First-principles data

Nb2AlC MAX phase in P63/mmc, neutral Al vacancy, 32-atom cell, from the pure elements; PET-MAD-S 1.6 (machine-learned potential); formation energy: 3.1 eV
CoNiSi4 in R-3m, Co_i[0] center, 24-atom cell, from the pure elements; TPSS (remark: doubtful: it includes the strain energy of another functional's geometry); formation energy: -0.1 eV
Al2CHf6N in C2/m, v_Al[0] center, 30-atom cell, from the pure elements; MACE-MPA-0 (machine-learned potential); formation energy: 2.5 eV
GaAl2N3 in P-3m1, neutral Al-on-N antisite (next to 6 Al), 24-atom cell, from the pure elements; PET-OMat-S (machine-learned potential); formation energy: 13.4 eV
Ge2N4Si in Pm, v_N[0] center (site 8 of 8), 28-atom cell, from the pure elements; PBEsol; formation energy: 2.5 eV
CdNi3O4 in Pm-3m, neutral Cd vacancy, 32-atom cell, from the pure elements; PBEsol; formation energy: 1.5 eV
palladium diselenide in Pbca, Se_i[0] center, 24-atom cell, Se-rich; LDA (remark: doubtful: it includes the strain energy of another functional's geometry); formation energy: 2.4 eV
CrHfN3Zr in P3m1, v_Cr[0] center, 24-atom cell, from the pure elements; rSCAN (remark: doubtful: it includes the strain energy of another functional's geometry); formation energy: 0.7 eV
MAX-phase CGaTi2, Ti_Ga[0] center, 32-atom cell, from the pure elements; PET-OMAD-S (machine-learned potential); formation energy: 1.3 eV
B2Mo3 in P4/mbm, H_i[0] center, 30-atom cell, B-rich; PET-OMat-S (machine-learned potential); formation energy: 0.8 eV
HgSe in I-4m2, neutral Hg vacancy, under -0.75% of biaxial strain in the (001) plane, 32-atom cell, Se-rich; PBEsol; formation energy: 1.4 eV
SrCo2As2 in I4/mmm, neutral Co vacancy, 25-atom cell, from the pure elements; PBEsol; formation energy: 0.5 eV
Na3AgS2 in Ibam, neutral Ag-on-Na antisite (site 1 of 2), 24-atom cell, from the pure elements; PBEsol; formation energy: 1.8 eV
AlIn2P3 in P3m1, v_Al[0] center, 24-atom cell, from the pure elements; SCAN (remark: doubtful); formation energy: 5.1 eV
GeN8Si5 in Pm, v_N[0] center (site 7 of 8), 28-atom cell, from the pure elements; rVV10 (remark: doubtful: it includes the strain energy of another functional's geometry); formation energy: 2.9 eV
PZT 50/50 in P4mm, Li_i[0] center, 30-atom cell, from the pure elements; LDA (remark: doubtful: it includes the strain energy of another functional's geometry); formation energy: -0.5 eV
AlCu2GaO4 in P-3m1, Ga_Cu[0] center, 32-atom cell, from the pure elements; PBEsol; formation energy: 0.3 eV
Na3OCl in Pm-3m, neutral O vacancy, 35-atom cell, from the pure elements; MACE-MPA-0+D3(BJ) (machine-learned potential); formation energy: 5.6 eV
Sb2SeTe2 in P1, neutral Te-on-Sb antisite (site 1 of 4), 30-atom cell, from the pure elements; PBE+D3(BJ); formation energy: 0.9 eV
HNNi2 in P-4m2, v_N[0] center, 32-atom cell, from the pure elements; PBEsol; formation energy: 0.7 eV
BCSc in P6_3/mmc, v_B[0] center, 24-atom cell, from the pure elements; PBEsol; formation energy: 2.5 eV
InNaSe2 in R-3m, H_i[0] center, 28-atom cell, from the pure elements; PET-OMat-S (machine-learned potential); formation energy: 0.8 eV
Ga2NP in R3m, v_P[0] center, 28-atom cell, from the pure elements; PBEsol; formation energy: 0.9 eV
C2NbSi2Ti3 in Pmm2, Si_Nb[0] center, 32-atom cell, from the pure elements; LDA (remark: doubtful: it includes the strain energy of another functional's geometry); formation energy: 0.2 eV
GeSi15 in Amm2, v_Si[0] center (site 3 of 8), 32-atom cell, Si-rich; PET-OMat-S (machine-learned potential); formation energy: 3.3 eV
AlLaLi2 in Fm-3m, v_Li[0] center, 32-atom cell, from the pure elements; r2SCAN (remark: doubtful: it includes the strain energy of another functional's geometry); formation energy: 0.7 eV
cubic STO in Pm-3m, Sr_Ti[0] center, 35-atom cell, from the pure elements; LDA (remark: doubtful); formation energy: 9.7 eV
RuW in P-6m2, v_Ru[0] center, 36-atom cell, Ru-rich; r2SCAN; formation energy: 3.0 eV
Hf2Si8TiW in C222, v_Si[0] center (next to 3 Hf, 9 Si, 1 Ti and 1 W), 24-atom cell, from the pure elements; PET-OMAD-S (machine-learned potential); formation energy: 2.1 eV
Cd4S3Se in P3m1, Se_S[0] center (site 2 of 3), 32-atom cell, from the pure elements; PET-OMAD-S (machine-learned potential); formation energy: 0.2 eV
AlGaInSb3 in P1, v_In[0] center (site 2 of 2), 24-atom cell, from the pure elements; SevenNet-0 (machine-learned potential); formation energy: 1.1 eV
As2Ga3InP2 in Pm, Ga_In[0] center (next to 4 As), 32-atom cell, from the pure elements; PBE (remark: doubtful: it includes the strain energy of another functional's geometry); formation energy: -0.6 eV